Y2NiP in Amm2, No. 38, (110) slab, 8.3 Å thick film
functional: PBEsol
E_surf: 1.24 J/m^2

KTlCl4 in I41/a, No. 88, (101) slab, 12.6 Å thick film
functional: PET-OMAD-S (machine-learned potential)
E_surf: 0.10 J/m^2

Nb2IrPdSi2 in Pmc21, No. 26, (010) slab, 14.6 Å thick film
functional: r²SCAN
E_surf: 2.82 J/m^2

Ta3W2Mo in P3m1, No. 156, (11-20) slab, 4.6 Å thick film
functional: PET-OMat-S (machine-learned potential)
E_surf: 2.59 J/m^2